## β-Ga2Se3 (Cc)
HSE06 results
n-type Fermi surface complexity factor Nv*K* from HSE06: 0.9
smallest principal electron effective mass (HSE06): 0.16 m0
largest principal electron effective mass (HSE06): 0.21 m0
smallest HSE06-calculated vertical energy difference between the electron band and the next band near the CB edge: 0.48 eV
assured HSE06 conduction-band complexity factor: 0.9
assured HSE06 electron DOS effective mass: 0.18 m0